Computed values

PET-MAD, anharmonic (SCPH), on a structure that the potential relaxed and DFT didn't run on Ti3Sn2O10 (Cmm2), temperature: 300 finished: static frequency of the softest supercell mode at 300 K from SCPH with an MLIP = 52 cm⁻¹, SCPH static frequency of the lowest cell-doubling phonon at 300 K with an MLIP = 52 cm⁻¹, static ω(Γ) of the lowest optical mode, if IR-active, at T = 300 K (SCPH, MLIP) = 56 cm⁻¹, SCPH anharmonicity parameter σ at T = 300 K with quantum nuclear motion, using a machine-learning interatomic potential = 0.27, vibrational free energy F_vib at T = 300 K (SCPH, ML potential) = 47.3 meV/atom, onset temperature of phonon stability (SCPH, ML potential) = 60 K
r²SCAN run on monoclinic Pb2O5S (C2/m) finished: Debye velocity vD = 1.59 km s⁻¹, highest acoustic velocity v_max over all propagation directions = 3.72 km s⁻¹, lowest elastic wave velocity along any direction = 0.64 km s⁻¹, Zac (polycrystalline) = 21.2 MRayl, κ_min (Cahill, 300 K) = 0.51 W/(m K)
r²SCAN run on orthorhombic InCa2N(011) surface (Cmcm) finished: surface formation energy = 0.75 J/m²
Boltzmann equation in r²SCAN run on orthorhombic GaLi3Cs2O4 (Ibam) finished: off-diagonal share of the lattice thermal conductivity at 300 K from r2SCAN Boltzmann transport = 14.28 %, lattice thermal conductivity anisotropy ratio κ_max/κ_min at 300 K (BTE, r2SCAN) = 5.33, smallest principal value of the lattice thermal conductivity tensor at 300 K calculated with the r²SCAN functional = 0.84 W/(m K), ⟨Γ/ω⟩ (phonon BTE, r2SCAN, 300 K) = 3.48 %, directionally averaged lattice thermal conductivity κL at 300 K from the r2SCAN phonon BTE = 3.08 W/(m K)